First-principles data

## VN in P-6m2, dissolved Ru, rich limits set by the pure elements or spontaneous vacancies, ignoring other compounds
DFT-r2SCAN results
remark: not checked against measurements; this route is in doubt
activation energy for interstitial diffusion at equilibrium under V-rich conditions, referenced to the most stable site: 9.65 eV
activation energy for interstitial diffusion at equilibrium under N-rich conditions, referenced to the most stable site: 12.36 eV

## Ti5Si3 in P63/mcm, dissolved Al, rich limits set by the pure elements or spontaneous vacancies, ignoring other compounds
RPBE on r2SCAN geometries results
remark: not checked against measurements
activation energy for interstitial diffusion at equilibrium under Ti-rich conditions, referenced to the most stable site: 3.68 eV
activation energy for interstitial diffusion at equilibrium under Si-rich conditions, referenced to the most stable site: 3.01 eV